Calculated properties

Au2CdSiSeTe3 (Cm) by HSE => volume 29.4 Å³ per atom
In2Al2AsSb3 (P-4m2) by rev-vdW-DF2 => ΔHf -0.16 eV/atom
Ag1 Al3 Ti2 (Cmmm), (010) biaxial strain, ε∥ = +1.5%, ε⊥ = 0 by HSE => density of states within about 0.2 eV of the Fermi energy 0.286 states/eV per atom, strain energy 5.785 meV/atom, average of the two in-plane principal stresses (tension taken as positive) 3.722 GPa
wurtzite GeC (P63mc) by r²SCAN => shear sound speed (polycrystalline) 5.239 km/s, elastic-constant Debye temperature TD 750.9 K
Zn3HgW2O8 (P1) by HSE => theoretical bandgap energy 2.09 eV
Ba1 Bi2 Ca1 Zn1 (Cmc21) by PET-OMat-S (machine-learned potential) => ΔHf -0.70 eV/atom
GaNbO4 (gallium niobate) (F-43m) by r²SCAN+D3(BJ) (remark: without LO-TO splitting) => highest-frequency Γ mode without LO–TO splitting 1036 cm-1
Ba1 Ca2 Mg6 Sb6 (P-31m) by PET-OMat-S (machine-learned potential) => lattice thermal conductivity at room temperature, averaged over x, y and z 2.724 W m⁻¹ K⁻¹, 300 K lattice thermal conductivity (LTC) transverse to the c axis 2.816 W m⁻¹ K⁻¹, κL,c(300 K) 2.540 W m⁻¹ K⁻¹, lattice thermal conductivity (κxx + κyy + κzz)/3 at room temperature with one isotope per element 2.744 W m⁻¹ K⁻¹
Au1 Pt1 Ti1 (I4mm) by MACE-MPA-0 (machine-learned potential) => Hill shear modulus 61.49 GPa, isotropic Young's modulus in the Voigt–Reuss–Hill (VRH) scheme 165.3 GPa, elastic constant C11 213.5 GPa, elastic constant C12 176.1 GPa, elastic constant C13 129.7 GPa, elastic constant C33 300.5 GPa
Cu2 Ge1 Hg1 S2 Te2 (C2), +2% isotropic strain within the (010) plane by GGA-PBEsol => strain energy 3.761 meV/atom, average of the two in-plane principal stresses (tension taken as positive) 1.274 GPa
Ga1 O6 P1 Sr2 (I4/m), lattice parameters set to Sr2GaSbO6 values by r²SCAN => theoretical minimum direct band gap 0.825 eV
Zr4AgGa (I422), -1.6% uniaxial strain along [100] by r²SCAN => lowest zone-center optical phonon frequency (negative if imaginary) 97.86 cm-1